DFT results

Formula; Case; Theory; Remark; Quadrupolar coupling C_Q(²H) [MHz]; Quadrupolar asymmetry parameter ηQ
amorphous InGaZnO4; "H atom (of a hydroxyl; nearest O at 0.969 and 2.42 Å; its O has Ga at 2.11 Å (which has 5 O), Zn at 2.11 Å (6 O), In at 2.19 Å (5 O)) at interstitial H (charge +1; as a hydroxyl; nearest metals Ga at 2.6 Å, In at 2.6 Å, Zn at 2.6 Å, Zn at 2.9 Å and Ga at 3.2 Å)"; r2SCAN; "such values missed their lab check, which had only other elements; a learned potential made the glass; includes a lasting rearrangement of the glass"; 0.290; 0.04